First-principles data

SrCu4As2 (space group R-3m), S substituting for As, 1 in 8 by DFT (r2SCAN) => lattice constant a 4.138 Å, lattice constant c 23.70 Å, mean distance from the doped site to its 4 nearest neighbours 2.419 Å, change in volume per atom -0.609 %
TiAl2 (space group Cmmm), (010) surface, 18.2 Å film by DFT (r2SCAN) => density of states within about 0.2 eV of the Fermi level 0.437 states/eV per atom
Li2NbAsO6 (space group R3), molybdenum on the niobium site (Mo(Nb)), 1 in 4 by DFT-PBEsol => substitution energy 2.80 eV
ZrSeF2 (space group P4/mmm), Nb substituting for Zr, 1 in 8 by DFT (r2SCAN) => net spin moment of the cell 1 μB, largest spin moment on one atom 0.607 μB
TiNbC2 (space group P2/m) by PET-OMAD-S (machine-learned potential) => bulk modulus 252 GPa
RuIr (space group Pmmn), (001) surface, 14.2 Å film by rev-vdW-DF2 => density of states within about 0.2 eV of the Fermi level 1.225 states/eV per atom
orthorhombic zinc germanium dinitride, (010) surface, 9.6 Å film by DFT-PBEsol => ionization potential 6.04 eV
ordered Mg0.5Zn0.5Si0.5Ge0.5O3 (space group R3) by DFT (LDA) => mean electron mass 0.32 electron masses
HfSn2 (space group P6222), titanium on the hafnium site (Ti(Hf)), 11.1% Ti by DFT (r2SCAN) => lattice constant a 5.490 Å, lattice constant c 7.628 Å, mean distance from the doped site to its 10 nearest neighbours 3.071 Å, change in volume per atom -0.779 %
ordered Mg3Sb0.5As1.5 (space group Cm), neutral magnesium monovacancy (V(Mg)) (site 6 of 6), 30-atom cell by DFT (r2SCAN) (remark: doubtful) => net spin moment of the cell 0.330 μB, largest spin moment on one atom 0.019 μB
Y3Ti5CdSi6 (space group P31m) by DFT-PBEsol => volume 20.5 Å³ per atom
Na2LiN3O6 (space group Imm2), (010) surface, 5.1 Å film by HSE06@PBE => ionization potential 6.33 eV
Ga4GeS8 (space group C2/m), (110) surface, 3.5 Å film by DFT (r2SCAN) (remark: doubtful: it includes the strain energy of another functional's geometry) => surface energy 0.25 J/m²
PdNiSi2 (space group Pmn21), indium on the silicon site (In(Si)) (site 2 of 2), 1 in 16 by DFT-PBE => density of states within about 0.4 eV of the Fermi level 0.295 states/eV per atom
hexagonal cadmium(II) selenide by hybrid DFT (HSE06) => computed smallest direct gap 1.635 eV [expt.: band gap = 1.7 eV (300 K)]
zircon-type ZrSiO4, (110) surface, 4.6 Å film by DFT (LDA) => electron affinity 4.13 eV
WVS2Te2 (space group P-6m2) by DFT (LDA) => density of states within about 0.4 eV of the Fermi level 0.481 states/eV per atom, spin polarisation near the Fermi level -15.06 %, largest spin moment on one atom 0.529 μB
B2 muriate of potash, (110) surface, 13.2 Å film by DFT-PBEsol => ionization potential 5.56 eV [expt.: KCl (phase not stated): ionisation energy = 8.6 eV (valence band below vacuum level, electron absorption)]
GeSb2Se2Te2 (space group R-3m), neutral antisite germanium on the selenium sublattice (Ge(Se)), 28-atom cell, from the pure elements by DFT (r2SCAN) (remark: doubtful: the cells may differ in a second way, such as a distortion that only some of them made, so their differences needn't come from the stated change) => defect formation energy 0.86 eV
ordered Si0.5Ge0.5 (space group R-3m) by DFT-PBE => lattice constant a 3.966 Å, lattice constant c 19.45 Å, density 3.786 g/cm³, mean distance to the nearest neighbour 2.420 Å, shortest distance between two atoms other than H 2.408 Å
mercury(II) telluride, (110)-oriented slab, about 12 Å thick, with Se for the outermost Te by HSE06@PBE => ionization potential 5.43 eV
ordered In0.75Ga0.25S, two-dimensional structure by HSE06@PBE => computed band gap 2.79 eV
antifluorite dirubidium selenide (space group Fm-3m), (111) surface, 4.6 Å film by r²SCAN+rVV10 => computed smallest direct gap 2.298 eV
Al2InGaTeSe3, Pb substituting for Al (next to 1 Ga and 3 Se) in a sheet, 1 in 8 by DFT (LDA) => substitution energy 1.86 eV